First-principles data

Pb5S3Se2 (R-3m, No. 166) was studied in DFT-r2SCAN, where its E_form equals -0.68 eV/atom.

Within HSE06@PBE, the (110) surface of HfSiO4 (F-43m) (8.7 Å film) is found to have a calculated VBM–CBM gap of 2.46 eV. As measured, bulk HfSiO4 (amorphous) has a band gap of 6.0 eV.

Within PBE+D3(BJ), Nb4SiTe4 (Pbam) is found to have a lattice parameter along the a axis of 10.23 Å, a lattice constant b of 17.79 Å, a unit cell dimension c of 4.807 Å, a mass per unit volume of 6.913 g cm⁻³, an average nearest-neighbor distance of 2.673 Å and a mean interlayer d-spacing of 8.893 Å.

Within DFT-PBE, germanium incorporated on the arsenic sublattice (site 2 of 3) in InAl5As6 (P-3m1, No. 164) (substitution level 1/18) is found to have a lattice parameter along the a axis of 3.848 Å, a unit cell dimension c of 18.38 Å, a mean dopant-site bond length (CN = 6) of 2.710 Å and a ΔV/V (per-atom volumes) of 0.369 %.

Within DFT-PBEsol, Ga2AlInO6 (R3, No. 146) is found to have an isotropic aggregate V_S of 3.883 km/s and a θ_D from elastic constants of 597.9 K.

Within MACE-MPA-0 (machine-learned potential), beta-Y2Si2O7 (C2/m) is found to have a bulk modulus B_0 of 133 GPa. Experiment gives Y2Si2O7 (γ, P21/c) a bulk modulus of 112 GPa (ceramic).

The (11-20) surface of TaRu (R-3m) (7.3 Å film) was studied in DFT-PBEsol, where its E_surf equals 2.61 J m-2.

MgCd2Zn3O6 (Cm, No. 8) was studied in HSEsol (remark: doubtful: it includes the strain energy of another functional's geometry), where its enthalpy of mixing ΔH_mix from the R3m end members MgZnO2 and CdZnO2 equals -4.965 meV atom⁻¹.